| compound | space group | case | theory | γ_surf [J m-2] |
|---|---|---|---|---|
| Nb5Ni4P4(1 0 0) surface | No. 87 | outermost layer P, subsurface Nb | DFT (r2SCAN) | 2.42 |
| BiMgVO5(1 0 -1) surface | No. 14 | outermost layer a half-occupied layer of O, subsurface a half-occupied layer of O, O, BiMg, O, V, 2 O, V, O, BiMg, O, 2 O, 2 O and O | DFT (r2SCAN) | 0.70 |
| Fe3(PO4)2·8H2O(2 0 -1) surface | No. 12 | outermost layer 2 H, subsurface 2 O, 2 H, 2 O and P | r2SCAN+U+rVV10 | 0.54 |
| YAuIn | P-62m | (10-10) surface, ending in half a plane of YAuIn over In | DFT (r2SCAN) | 1.33 |
| Cs3AsSe4 | Pnma | (001) surface, ending in Se over 2 Cs | r2SCAN+rVV10 | 0.27 |
| GaAlSe3 | Cc | (010) surface, ending in half a plane of Ga2Se2 over AlSe2 | r2SCAN+rVV10 | 0.60 |
| C40 TaGe2(11-21) surface | No. 181 | outermost layer TaGe2, subsurface TaGe2 and TaGe2 | DFT (r2SCAN) | 1.47 |
| Sr2CuMnO3S(1 0 2) surface | No. 129 | outermost layer O, subsurface Mn (out of SrMnO), SrO (out of SrMnO) and Cu | DFT (r2SCAN) | 0.79 |